According to r²SCAN, BaIn2Sb (P4mm) has an electronic DOS in a window of about ±0.2 eV centered on the Fermi energy of 0.242 states/eV per atom, an average vF of 6.398 10⁵ m/s, an intraband plasma frequency ωp (isotropic average) of 2.930 eV, a basal-plane Drude plasma energy ħω_p of 3.539 eV, an ωp ∥ c of 0.837 eV and a (ρλ)_avg over directions of 41.72 10⁻¹⁶ Ω m². According to PBEsol+SOC, KSmSe2 (R-3m) (at 0.5 GPa) has an electronic DOS in a window of about ±0.2 eV centered on the Fermi energy of 2.058 states/eV per atom, a largest atomic spin magnetic moment of 5.151 Bohr magnetons and a largest single-atom μ_orb (magnitude) of 1.978 Bohr magnetons. According to GGA-PBEsol, Na2Rb2SSe (P4mm) has a me* of 0.27 m₀. At the HSE level, ScRhPtIn (I-4m2) shows a calculated VBM–CBM gap of 0.00 eV.